Calculated properties

Within r²SCAN, Mg3V2O8 (#64) is found to have a bulk modulus of 120 GPa.
Ba5Bi2O2 (#12) was studied in r2SCAN+rVV10, where its bulk modulus equals 30 GPa.